Computed values

r2SCAN+SOC predicts that AgIr<sub>2</sub>Sn<sub>2</sub> (space group P-3m1, no. 164) has a formation energy of -0.02 eV per atom.

TASK predicts that Be<sub>2</sub>Cd<sub>3</sub>STe<sub>4</sub> (space group Imm2, no. 44) (at 6 GPa) has a calculated smallest direct gap of 2.366 eV.